{"compound": "vitreous AlN", "system": "reaction Al-N + HCl → Al-Cl + H-N of one molecule with one Al-N bond, at one 1.89 Å bond picked as typical, with the attacked Al bonded to 4 N, and the leaving N to 4 Al at angles of 100°, 121° and 122° to the bond, before the molecule comes", "method": "r2SCAN+rVV10", "remark": "a learned potential made the glass", "net charge on the attacked Al by Bader partitioning [e]": 2.42, "net Bader charge on the departing N [e]": -2.39}
{"compound": "vitreous Zr₂Al₂O₇", "system": "reaction Al-O + HF → Al-F + H-O of one molecule with one Al-O bond, at one 1.85 Å bond picked as typical, with the attacked Al bonded to 6 O, and the leaving O to 2 Al and 1 Zr at angles of 111° and 114° to the bond, before the molecule comes", "method": "r2SCAN+rVV10", "remark": "a learned potential made the glass", "net charge on the attacked Al by Bader partitioning [e]": 2.52, "net Bader charge on the departing O [e]": -1.57}
{"compound": "vitreous Al₂O₃", "system": "reaction Al-O + HCl → Al-Cl + H-O of one molecule with one Al-O bond, at one 1.88 Å bond picked for a low transition state, with the attacked Al bonded to 5 O, and the leaving O to 3 Al at angles of 94° and 131° to the bond, before the molecule comes", "method": "r2SCAN+rVV10", "remark": "a learned potential made the glass", "net charge on the attacked Al by Bader partitioning [e]": 2.51, "net Bader charge on the departing O [e]": -1.67}